Simulation summary

1. bare (110) face of NiAl, O atom (bonded to C and Ti) of intact adsorbed Ti(OMe)4, 1.08 nm⁻² coverage: PBEsol ΔSCF on r²SCAN+rVV10 geometries (remark: not checked against measurements) core-level O 1s binding-energy shift (relative to O bonded to C and Ti in gaseous Ti(OMe)4, after adding the adsorbate-free surface's work function) -0.80 eV